Computed values

[r²SCAN] YSc3 [Cmcm]: net magnetization = 0.7 μB per atom
[r²SCAN+U] trigonal Ba3CdPu2O9 [P321, #150]: net magnetization = 0.0 μB per atom
[r²SCAN] cubic YNi4Au [F-43m, #216]: net magnetization = 0.2 μB per atom
[r²SCAN] orthorhombic Mn2Pd3Au3 [Immm, #71]: net magnetization = 1.1 μB per atom
[r²SCAN] hexagonal Ba3GdRe2O9 [P63/mmc, #194]: net magnetization = 0.0 μB per atom
[r²SCAN] monoclinic CuH4P2O6 [P21/c, #14]: net magnetization = 0.0 μB per atom
[r²SCAN] tetragonal MnNiGa2 [P4/mmm, #123]: net magnetization = 0.0 μB per atom
[r²SCAN] tetragonal Zr4VRu5 [P4/mmm, #123]: net magnetization = 0.0 μB per atom
[r²SCAN+rVV10] rhombohedral K2NaEuCl6 [R-3m, #166]: net magnetization = 0.6 μB per atom
[r²SCAN+U] rhombohedral Cd2MnPuO6 [R-3, #148]: net magnetization = 0.7 μB per atom
[r²SCAN] Na2Eu2Ti3O10 [I4/mmm]: net magnetization = 0.7 μB per atom
[r²SCAN] Sc4In [I4/m]: net magnetization = 0.5 μB per atom
[r²SCAN+U] MgTiSn(PO4)3 [R3c]: net magnetization = 0.1 μB per atom
[r²SCAN+U] trigonal NaNpTaO6 [P-31c, #163]: net magnetization = 0.1 μB per atom
[r²SCAN] orthorhombic Sc6Co2Al [Immm, #71]: net magnetization = 0.0 μB per atom
[r²SCAN] hexagonal ZrCo6As4 [P-6m2, #187]: net magnetization = 0.0 μB per atom